{"compound": "VFeCoNi", "space_group": "Pmmm", "method": "WC", "remark": "doubtful", "density of electronic states g(E) within roughly 0.2 eV on either side of the Fermi level [states/eV per atom]": 0.578, "Fermi-surface average of v_F [10⁵ m/s]": 2.959, "spin polarization near E_F [%]": -47.09, "maximum local spin moment [μB]": 1.701}
{"compound": "VPd6In", "space_group": "P4/mmm", "system": "at 2.5 GPa", "method": "r2SCAN+D3(BJ)", "density of electronic states g(E) within roughly 0.2 eV on either side of the Fermi level [states/eV per atom]": 0.594, "spin polarization near E_F [%]": 39.84, "maximum local spin moment [μB]": 1.420}
{"compound": "Ti5ZnGa2", "space_group": "I4/mmm", "method": "DFT-r2SCAN", "density of electronic states g(E) within roughly 0.2 eV on either side of the Fermi level [states/eV per atom]": 0.882}
{"compound": "NiCuH6", "space_group": "R-3", "method": "DFT-HSE06", "density of electronic states g(E) within roughly 0.2 eV on either side of the Fermi level [states/eV per atom]": 0.112}